## Cs₂SiAs₂ in Ibam
r²SCAN results
compression modulus: 18 GPa

## BaIn2Te2Se2 in Cccm
r²SCAN+rVV10 results
compression modulus: 27 GPa

## thallium tin sulfide Tl₄SnS₃ in Cc
r²SCAN+rVV10 results
compression modulus: 22 GPa

## CoNi4GeTe2 in R3m
r²SCAN results
compression modulus: 90 GPa